DFT results

HISS gives an O vacancy near the interface of nitrided SiO2 on 4H-SiC(11-20) (2.0 Å from interface 1 in a-SiO$_2$, coordinated by 2 Si) (remark: one site in one model; a metastable level in HSE06; the same calculation in HSE06 missed its lab check) a (+2/+1) charge transition level above the VBM of 4H-SiC of 0.86 eV.